compound & case & functional & ∫(ρ↑ − ρ↓) dV over the atom's Voronoi cell [electrons] \\
\hline
m-HfO$_2$ & Nb$_{\mathrm{Hf}}$-H$_{\mathrm{i}}$, charge -1, spin 1/2, about C1 symmetry, nucleus: Hf with 7 O at 2.01 to 2.27 Å, 3.9 Å from the atom with the most spin & r2SCAN on HSE06 geometries & 0.006 \\
4H-SiC & Sc$_{\mathrm{Si}}$-V$_{\mathrm{C}}$, 4H polytype, charge -2, spin 1/2, on the hexagonal site of C and the quasi-cubic site of Si, about Cs symmetry, nucleus: Si with 4 C at 1.88 to 1.89 Å, 5.15 Å from the atom with the most spin, mean of 2 alike & DD-PBE0 on HSE06 geometries & 0.022 \\